Compound, Space group, Theory, Remark, Average distance d_avg from Zn to the 2 nearest atoms [Å]
Ga₂Co₂ZnMn₃N₂, "Fmmm, #69", GGA-PBE, doubtful, 2.066